DFT results

## cubic Y2O3, Sc–vacancy pair moving on the Y sublattice, path: the lowest for long-range travel, charge -3
DFT (r2SCAN) results
remark: a rival form or path lies close; not checked against measurements
lowest principal value of the saddle's elastic dipole less the ground state's orientation average (positive if it expands the crystal): 1.2 eV
middle principal value of the saddle's elastic dipole less the ground state's orientation average (positive if it expands the crystal): 9.7 eV
highest principal value of the saddle's elastic dipole less the ground state's orientation average (positive if it expands the crystal): 17.6 eV

## wurtzite BeO [P63mc], S migration by the interstitial mechanism, path: the lowest for long-range travel, charge -2
DFT (r2SCAN) results
remark: not checked against measurements
lowest principal value of the saddle's elastic dipole less the ground state's orientation average (positive if it expands the crystal): -10.4 eV
middle principal value of the saddle's elastic dipole less the ground state's orientation average (positive if it expands the crystal): -3.8 eV
highest principal value of the saddle's elastic dipole less the ground state's orientation average (positive if it expands the crystal): 25.9 eV

## ZrSiO4 [I41/amd], Ni migration by the interstitial mechanism, path: the lowest for long-range travel along one line, charge +2
DFT (PBEsol) results
remark: the supercell may bias an open shell's anisotropy; not checked against measurements
lowest principal value of the saddle's elastic dipole less the ground state's orientation average (positive if it expands the crystal): -0.9 eV
middle principal value of the saddle's elastic dipole less the ground state's orientation average (positive if it expands the crystal): 2.7 eV
highest principal value of the saddle's elastic dipole less the ground state's orientation average (positive if it expands the crystal): 5.8 eV

## cubic Sc2O3, migration of the Mn interstitial, path: the lowest for long-range travel, charge +3
hybrid DFT (HSE06) results
remark: a rival form or path lies close; the supercell may bias an open shell's anisotropy; not checked against measurements
lowest principal value of the saddle's elastic dipole less the ground state's orientation average (positive if it expands the crystal): -3.2 eV
middle principal value of the saddle's elastic dipole less the ground state's orientation average (positive if it expands the crystal): 5.0 eV
highest principal value of the saddle's elastic dipole less the ground state's orientation average (positive if it expands the crystal): 17.7 eV

## AlAs, Hf–vacancy pair moving on the Al sublattice, path: the lowest for long-range travel, charge -2
DFT (PBEsol) results
remark: not checked against measurements
lowest principal value of the saddle's elastic dipole less the ground state's orientation average (positive if it expands the crystal): -3.8 eV
middle principal value of the saddle's elastic dipole less the ground state's orientation average (positive if it expands the crystal): 2.4 eV
highest principal value of the saddle's elastic dipole less the ground state's orientation average (positive if it expands the crystal): 5.3 eV

## α-quartz GeO2 [P3_121, no. 152], migration of the Sn interstitial, path: the lowest for long-range travel along one line, charge +4
hybrid DFT (HSE06) results
remark: depends on the cell's size; a rival form or path lies close; not checked against measurements
lowest principal value of the saddle's elastic dipole less the ground state's orientation average (positive if it expands the crystal): -1.9 eV
middle principal value of the saddle's elastic dipole less the ground state's orientation average (positive if it expands the crystal): 4.0 eV
highest principal value of the saddle's elastic dipole less the ground state's orientation average (positive if it expands the crystal): 6.6 eV

## BN [F-43m, no. 216], Ti–vacancy pair moving on the B sublattice, path: the lowest for long-range travel, charge -2
hybrid DFT (HSE06) results
remark: not checked against measurements
lowest principal value of the saddle's elastic dipole less the ground state's orientation average (positive if it expands the crystal): -20.3 eV
middle principal value of the saddle's elastic dipole less the ground state's orientation average (positive if it expands the crystal): 2.9 eV
highest principal value of the saddle's elastic dipole less the ground state's orientation average (positive if it expands the crystal): 22.7 eV

## HfSiO4 [I41/amd], Au migration by the interstitial mechanism, path: the lowest for long-range travel along one line, charge -1
DFT (PBEsol) results
remark: a rival form or path lies close; not checked against measurements
lowest principal value of the saddle's elastic dipole less the ground state's orientation average (positive if it expands the crystal): -3.2 eV
middle principal value of the saddle's elastic dipole less the ground state's orientation average (positive if it expands the crystal): 0.6 eV
highest principal value of the saddle's elastic dipole less the ground state's orientation average (positive if it expands the crystal): 1.8 eV

## cassiterite (SnO2), migration of the Hf interstitial, path: the lowest for long-range travel along one line, charge +4
hybrid DFT (HSE06) results
remark: not checked against measurements
lowest principal value of the saddle's elastic dipole less the ground state's orientation average (positive if it expands the crystal): -8.1 eV
middle principal value of the saddle's elastic dipole less the ground state's orientation average (positive if it expands the crystal): 5.1 eV
highest principal value of the saddle's elastic dipole less the ground state's orientation average (positive if it expands the crystal): 5.1 eV

## zinc-blende ZnS [F-43m, no. 216], migration of the Na interstitial, path: the lowest for long-range travel, charge +1
DFT (r2SCAN) results
remark: not checked against measurements
lowest principal value of the saddle's elastic dipole less the ground state's orientation average (positive if it expands the crystal): -1.8 eV
middle principal value of the saddle's elastic dipole less the ground state's orientation average (positive if it expands the crystal): 4.3 eV
highest principal value of the saddle's elastic dipole less the ground state's orientation average (positive if it expands the crystal): 9.4 eV

## GaP, migration of the As interstitial, path: the lowest for long-range travel, charge +1
DFT (PBEsol) results
remark: a rival form or path lies close; not checked against measurements
lowest principal value of the saddle's elastic dipole less the ground state's orientation average (positive if it expands the crystal): -8.1 eV
middle principal value of the saddle's elastic dipole less the ground state's orientation average (positive if it expands the crystal): -1.6 eV
highest principal value of the saddle's elastic dipole less the ground state's orientation average (positive if it expands the crystal): 6.5 eV

## ZnO, Cd–vacancy pair moving on the Zn sublattice, path: the lowest for long-range travel, charge -2
hybrid DFT (HSE06) results
remark: a rival form or path lies close; not checked against measurements
lowest principal value of the saddle's elastic dipole less the ground state's orientation average (positive if it expands the crystal): -3.6 eV
middle principal value of the saddle's elastic dipole less the ground state's orientation average (positive if it expands the crystal): 1.2 eV
highest principal value of the saddle's elastic dipole less the ground state's orientation average (positive if it expands the crystal): 4.0 eV

## sinoite (Si2N2O), migration of the Pt interstitial, path: the lowest for long-range travel along one line, charge 0
hybrid DFT (HSE06) results
remark: a rival form or path lies close; not checked against measurements
lowest principal value of the saddle's elastic dipole less the ground state's orientation average (positive if it expands the crystal): -0.5 eV
middle principal value of the saddle's elastic dipole less the ground state's orientation average (positive if it expands the crystal): 0.7 eV
highest principal value of the saddle's elastic dipole less the ground state's orientation average (positive if it expands the crystal): 3.7 eV

## Cu2O [Pn-3m], Ar migration by the interstitial mechanism, path: the lowest for long-range travel, charge 0
DFT (r2SCAN) results
remark: an unconfirmed saddle; depends on the cell's size; not checked against measurements
lowest principal value of the saddle's elastic dipole less the ground state's orientation average (positive if it expands the crystal): -14.6 eV
middle principal value of the saddle's elastic dipole less the ground state's orientation average (positive if it expands the crystal): -13.8 eV
highest principal value of the saddle's elastic dipole less the ground state's orientation average (positive if it expands the crystal): -6.6 eV